Calculated properties

r2SCAN predicts that LiSrGaN2 in P2/m has a net moment of 0.00 μB per atom.
r2SCAN predicts that ThTi2Ge2C in P4/mmm has a net moment of 0.00 μB per atom.
r2SCAN predicts that Fe4Se5 in P4/n has a net moment of 0.00 μB per atom.
r2SCAN gives CaIr3B2 in P6/mmm a net moment of 0.00 μB per atom.
r2SCAN+rVV10 predicts that MnRuP in P4/nmm has a net moment of 0.00 μB per atom.
r2SCAN+U predicts that FeGe2TaO8 in Pm has a net moment of 0.00 μB per atom.
r2SCAN gives LaZr2Zn6 in P6/mmm (remark: the magnetic order is undecided) a net moment of 0.10 μB per atom.
r2SCAN+U predicts that Li2MnSnO4 in P2/c has a net moment of 0.00 μB per atom.
r2SCAN gives LiSrAuC4 in C2 a net moment of 0.00 μB per atom.
r2SCAN predicts that Cs2TiF6 in Fm-3m has a net moment of 0.00 μB per atom.
PBE gives CaNi2Rh in R-3m a net moment of 0.00 μB per atom.
r2SCAN predicts that Ag7O8 in Pm-3 has a net moment of 0.00 μB per atom.
r2SCAN predicts that Mn2Fe5Cu in P4/mmm (remark: the magnetic order is undecided) has a net moment of 0.00 μB per atom.
PBE predicts that perovskite NdLuO3 (remark: 4f moments left out) has a net moment of 0.00 μB per atom.
PBE gives ScMn6Ge6 in P6/mmm a net moment of 0.00 μB per atom.
r2SCAN+D4 predicts that SiH2IF in Cmc21 has a net moment of 0.00 μB per atom.